Cs8O in I4/m / r2SCAN meta-GGA / net magnetization: 0.00 μB/atom
monoclinic As₂S₃ in C2 / r²SCAN+rVV10 / shear modulus: 12 GPa / Young's modulus: 29 GPa [experiment: As2S3 (amorphous): shear modulus 6 GPa; As2S3 (amorphous, glass): Young's modulus 16 GPa]
V2B2C in R-3m / r2SCAN meta-GGA / shear modulus: 209 GPa / Young's modulus: 496 GPa
trigonal Mg₄Te₃S in P3m1 / HSE06 hybrid DFT / calculated electronic band gap: 2.74 eV
orthorhombic Ac₂Po₃S₂ in Cmcm / r²SCAN, from the Fermi surface / average unscreened plasma frequency: 6.09 eV
rhombohedral nickel manganese titanium oxide (Ni₅MnTi₂O₁₂) in R3 / r²SCAN+U / maximum on-site magnetic moment: 2.57 μ_B / magnetic polarization J: 0.00 T / energy change from FM to the most stable non-FM ordering: -18 meV per magnetic atom
tetragonal magnesium cobalt oxide (Mg₁₅CoO₁₆) in P4/mmm / r²SCAN+U / ρ_calc: 3.78 g/cm³ / E_compound − E_competing phases: 0 meV per atom
Ta2N in P-3m1, spin-orbit: if heavy / the Boltzmann equation for a metal (r²SCAN, scaled by Ziman's formula, with PBEsol's spin-orbit correction) / Ziman resistivity ρe-ph at T = 77 K (r²SCAN plus SOC correction, if any): 2.87 μΩ-cm